| Formula | Symmetry | Method | Remark | Result |
|---|---|---|---|---|
| KBiHf2O6 | Amm2, no. 38 | MACE-MPA-0 (machine-learned potential) | - | lowest optical phonon at the zone centre (negative if imaginary) 39.23 cm⁻¹ |
| delafossite AuAlO2 | R-3m, no. 166 | GGA-PBE | doubtful | hole mass (harmonic mean over directions) 0.459 m_e |